Calculated properties

Q: What does r2SCAN+rVV10 give for an isolated slab with 5 metal-atom layers built from bulk P21/c Hf0.5Zr0.5O2 in the (-111) orientation (Hf and Zr in alternate planes, at -1.5% biaxial strain, bare) (remark: the same calculation in HSE06 missed its lab check; the k-mesh can miss a band edge)?
A: The ionisation energy (from the bulk band edge, face with the higher vacuum level) is 7.39 eV and the ionisation energy (from the bulk band edge, face with the lower vacuum level) is 7.36 eV.

Q: What does transition-state theory on HSE06-D3(BJ)//r2SCAN+rVV10 give for the reaction O-H* + HfCp(NMe2)3 → O-Hf(C5H5)(NMe2)2* + HNMe2 (HfCp(NMe2)3 = (cyclopentadienyl)tris(dimethylamido)hafnium) at a full inhibitor layer of butyltrihydroxysilane (bound by Si(nBu)(OH)3 + OH* → SiC4H11O3* + H2O; 4.2 per nm²), less one molecule per cell, on amorphous HfO2 with 6.7 OH per 100 Å² of surface (1.19 nm² cell, gas at 10 Pa) (remark: not checked against measurements; a lower path may exist; from a constrained structure, not a true saddle; one patch of a glass that a learned potential made; the reference layer relaxed to a lower form; with estimated vibrations)?
A: The log10 of the rate constant of the reaction from the adsorbed state in s⁻¹ (250 °C) is -36.9.

Q: What does RPBE on r2SCAN geometries give for Al-for-Ta substitution in amorphous Ir45Ta55 (mean over sites) (remark: not checked against measurements; a learned potential made the glass; only 2 sites gave a value)?
A: The substitution energy (against bulk Al and bulk Ta) is -0.49 eV.

Q: What does LDA give for polar orthorhombic (Pca21) Hf0.5Zr0.5O2 with Cd on 3.12% of the cation sites and compensating vacancies on 1.56% of the O sites (stress-free, one quasi-random Zr16Hf15CdO63 cell) (remark: not checked against measurements)?
A: The Hill bulk modulus is 226 GPa and the Hill shear modulus is 106 GPa.

Q: What does transition-state theory on optB88-vdW//r2SCAN+rVV10 give for MoO2Cl2 adsorbed on a full inhibitor layer of 1,2,4-triazole (bound by triazole + OH* → C2H2N3* + H2O; 3.4 per nm²), less one molecule per cell, on amorphous SiO2 with 4.1 OH per 100 Å² of surface (1.45 nm² cell) (remark: not checked against measurements; one patch of a glass that a learned potential made; the slab has a lower form; with estimated vibrations)?
A: The Arrhenius activation energy of molecular desorption (400 °C) is 1.07 eV, the log10 of the rate constant of molecular desorption in s⁻¹ (250 °C) is 7.2, the log10 of the rate constant of molecular desorption in s⁻¹ (400 °C) is 9.5 and the log10 of the rate constant of molecular desorption in s⁻¹ (550 °C) is 10.9.

Task: estimate the r2SCAN result for an O atom (bonded to 3 Ga; 3.92 Å from the defect) at interstitial H (charge -1; as a hydroxyl; nearest metals Ga at 2.6 Å, Zn at 2.7 Å, Ga at 3.1 Å, Ga at 3.2 Å and Ga at 3.3 Å) in gallium zinc oxide (amorphous, 5 Ga per 1 Zn) (remark: not checked against measurements; a learned potential made the glass; metals trap two of the electrons, and in HSE06 such forms are almost never as stable as charge +1; includes a lasting rearrangement of the glass; without the cell's charged background, about 0.2 eV higher per unit of positive charge; with the core hole its sign may differ).
Answer: initial-state O 1s binding-energy shift (relative to its element's mean in the defect-free film) 0.10 eV and initial-state O 1s binding-energy shift (relative to the same atom without the defect) -0.12 eV

Task: estimate the HSE06 result for H interstitial in an amorphous Ga-Zn mixed oxide (Ga:Zn = 1:1 by moles of metal) (162-atom sample no. 1, Fermi level at the conduction band minimum, against ½H2) (remark: a learned potential made the glass; not checked against measurements).
Answer: formation energy at the most stable site (charge +1) -0.43 eV and formation energy at the most stable site (charge -1, counting only the hydride at -1) -0.19 eV

Q: What does r2SCAN+rVV10 give for the reaction Si-Si + HF → Si-F + H-Si of one molecule with one Si-Si bond in amorphous SiOₓ with x = 1.5 (modelled as Si44O66) (at one 2.34 Å bond picked as typical, with the attacked Si bonded to 2 O and 2 Si, and the leaving Si to 4 Si at angles of 96°, 97° and 104° to the bond) (remark: the glass is a bond-switching model; other bonds change too)?
A: The zero-point correction to the transition-state energy (relative to the free gas and the empty glass) is -0.06 eV.